Calculated properties

| formula | space group | method | states at the Fermi level [per eV per atom] |
|---|---|---|---|
| Sn5Sb4Te | Immm | r²SCAN+rVV10 | 0.38 |
| La3CoIn3Sn2 | P-62m | r2SCAN meta-GGA | 0.33 |
| Y3Cu2Zn | P-3m1 | r2SCAN meta-GGA | 0.59 |
| MgCu14Si | Amm2 | r2SCAN meta-GGA | 0.31 |
| Ba3FeSn2O9 | P-3m1 | r²SCAN+U | 0.082 |
| Sr4MgRh3O12 | Im-3m | r2SCAN meta-GGA | 0.31 |
| Co2GeS4 | Fd-3m | r2SCAN meta-GGA | 0.37 |
| Sr3Ag7Sb4 | C2/m | r2SCAN meta-GGA | 0.13 |
| V4Co2Ir3 | C2/m | r2SCAN meta-GGA | 0.81 |
| CoCu2Al8 | C2/m | r2SCAN meta-GGA | 0.24 |
| Mg5Nb3N8 | R-3m | r2SCAN meta-GGA | 0.18 |
| Cr2Pt9Sb | P4/mmm | r2SCAN meta-GGA | 1.00 |
| Mg3Ni | Pnma | r2SCAN meta-GGA | 0.47 |
| ScHf2Pd3 | P4/mmm | r2SCAN meta-GGA | 0.84 |
| Sr5Rh2Ag2 | Cmce | r2SCAN meta-GGA | 0.51 |
| TiCoNiGe | I-4m2 | r2SCAN meta-GGA | 0.37 |
| NdCuAl | P-62m | r2SCAN meta-GGA | 0.63 |
| Ca2Ni2Al3 | C2/m | r2SCAN meta-GGA | 0.39 |
| hexagonal close-packed Eu | - | r2SCAN meta-GGA | 1.60 |
| Sc2ZrIr3 | P4/mmm | r2SCAN meta-GGA | 0.39 |
| V11Pt | Immm | r2SCAN meta-GGA | 1.02 |
| La2Ni4PtAs3 | P-4m2 | r2SCAN meta-GGA | 0.71 |
| VNiRuGa | F-43m | r2SCAN meta-GGA | 0.16 |
| SrCu3As2 | C2/m | r2SCAN meta-GGA | 0.28 |